Calculated properties

| Formula | Symmetry | Theory | ΔEf [eV/atom] |
|---|---|---|---|
| Fe2SBr2 | C2/m | r2SCAN+rVV10 | -0.61 |
| Al8Fe2Mn2Y | Fmmm, orthorhombic | r²SCAN | -0.37 |
| GaInSbAs | P3m1, trigonal | r2SCAN+rVV10 | -0.18 |
| ZrAg3Si | Cmcm | r²SCAN | -0.33 |
| Pd3Ge2O5 | C2/m | r²SCAN | -1.16 |
| Fe12RbSi16O48 | C2, monoclinic | r2SCAN+U+rVV10 | -2.53 |
| MgGeO2(OH)2 | P21 | HSE06+D3 | -1.82 |
| GaWSi | P3212, trigonal | r²SCAN | -0.10 |
| Be2Sr2Si15 | R3, rhombohedral | r²SCAN | -0.04 |
| V2ZnCuO6 | P-1, triclinic | r2SCAN+U | -1.98 |
| Pd5NiBa3 | P-3m1, trigonal | r²SCAN | -0.51 |
| Zn3Ni6Co2Mg5 | R-3m, rhombohedral | r²SCAN | -0.06 |